According to HSE, a boron atom occupying a carbon lattice site (BC) in 3C-silicon carbide (lowest-energy configuration for each charge state) (remark: the spin is unsure; a charge isn't stable at this strain; not checked against measurements) has a change in formation energy at +2% biaxial strain in the (001) plane in the most favourable orientation (charge +1, Fermi level at the valence band top) of -104 meV. At the HSE level, a defect pair of the hydrogen interstitial and a substitutional boron dopant (H_i–B_C) in cubic diamond (carbon) (lowest-energy configuration for each charge state) (remark: the pair may not be bound; a charge isn't stable at this strain) shows a change in formation energy at +2% biaxial strain in the (001) plane in the most favourable orientation (charge -2, Fermi level at the valence band top) of -1313 meV. According to HSE, a substitutional copper dopant (CuSi) in c-silicon (lowest-energy configuration for each charge state) (remark: the spin is unsure; a charge isn't stable at this strain) has a change in formation energy at +2% biaxial strain in the (001) plane in the most favourable orientation (charge +1, Fermi level at the valence band top) of 10 meV.